Calculated properties

Task: estimate the ωB97X-D3(BJ) result for the gas-phase formation of WBr₄Cl and HBr from WBr₅ and HCl by protonolysis.
Answer: entropy of reaction at 298 K and 1 bar 2.7 J/(mol K) and vibrational zero-point term in ΔrH -0.5 kJ mol⁻¹

Q: What does r2SCAN give for an O atom (bonded to 2 In and 2 Zn; 2.97 Å from the defect) at an O vacancy (charge +2; the missing O was bonded to 2 In and 2 Zn; nearest metals Zn at 2.1 Å, Zn at 2.3 Å, In at 2.4 Å, In at 2.4 Å and Zn at 2.8 Å) in amorphous indium-zinc oxide (1:2 In:Zn) (remark: such values missed their lab check; a learned potential made the glass; includes a lasting rearrangement of the glass)?
A: The ¹⁷O quadrupolar coupling constant C_Q is -2.27 MHz and the EFG tensor asymmetry is 0.65.